formula & space group & case & theory & magnetization M [μB/atom] \\
\hline
RuNb3CrN5 & Imm2 & - & HSE06 & 0.32 \\
rutile VO2 & P42/mnm & +4.5% shear strain between [001] and [100] & PBEsol+U & 0.33 \\